Simulation summary

Q: What does DFT-PBE give for IrCoLaSi2 (space group I-4m2)?
A: The calculated bandgap is 0.00 eV.

Task: estimate the r2SCAN0 result for NaLi(BF4)2 (space group C2/m).
Answer: calculated bandgap 12.02 eV

Q: What does DFT-HSE06 give for Hf3ScN5 (space group Cm)?
A: The calculated bandgap is 1.83 eV.

Task: estimate the DFT-PBE result for GaPb2F7 (space group I-42d).
Answer: calculated bandgap 3.50 eV

Task: estimate the DFT-HSE06 result for MnCsF4 (space group P4/n).
Answer: calculated bandgap 3.55 eV

Q: What does r2SCAN+D4 give for NbMoO4 (space group C2/m)?
A: The calculated bandgap is 0.28 eV.

Task: estimate the r2SCAN+rVV10 result for CrAsO3 (space group P-31c).
Answer: calculated bandgap 2.65 eV

Q: What does DFT-HSE06 give for Au3RbSe2 (space group P-3m1)?
A: The calculated bandgap is 2.22 eV.

Q: What does HSEsol give for SnLa2Te3 (space group P42/nmc)?
A: The calculated bandgap is 0.32 eV.

Task: estimate the DFT-PBE result for CoNbCl6 (space group Fdd2).
Answer: calculated bandgap 0.52 eV

Task: estimate the DD-r2SCANH with spin-orbit coupling result for Na3Lu4AuO8 (space group R-3m).
Answer: calculated bandgap 4.36 eV

Q: What does DD-r2SCANH give for K2P4O11 (space group C2)?
A: The calculated bandgap is 10.47 eV.

Q: What does DFT-r2SCAN give for Cs5S2Cl (space group P212121)?
A: The calculated bandgap is 2.51 eV.

Task: estimate the DFT-HSE06 result for AuCuCs2Br6 (space group I4/mmm).
Answer: calculated bandgap 0.88 eV

Task: estimate the DFT-HSE06 result for Pb3K5As3 (space group Pnma).
Answer: calculated bandgap 1.17 eV

Q: What does DFT-HSE06 give for Tm2O2Se (space group P63/mmc) (remark: 4f levels left out)?
A: The calculated bandgap is 3.00 eV.

Q: What does GW (G₀W₀@r2SCAN) give for double perovskite ScNaCs2Br6?
A: The calculated bandgap is 6.18 eV.

Q: What does DFT-HSE06 give for CsYS2O8 (space group P-3)?
A: The calculated bandgap is 7.38 eV.

Q: What does DFT-HSE06 give for ZnAgKS2 (space group Cmme)?
A: The calculated bandgap is 2.73 eV.

Q: What does DFT-HSE06 give for Sn4MgCs2 (space group F-43m)?
A: The calculated bandgap is 1.13 eV.

Q: What does DFT-HSE06 give for ZnCs2SiS4 (space group C2)?
A: The calculated bandgap is 4.41 eV.

Q: What does DFT-HSE06 give for Li8Sb2S7 (space group P2)?
A: The calculated bandgap is 2.86 eV.

Task: estimate the DFT-HSE06 result for Ca2NI (space group P63/mmc).
Answer: calculated bandgap 3.43 eV

Q: What does DFT-HSE06 give for CuBa3KO4 (space group I4mm)?
A: The calculated bandgap is 3.45 eV.